r2SCAN gives TiO2(B) (C2/m) a shortest Ti nearest-neighbor distance of 1.770 Å.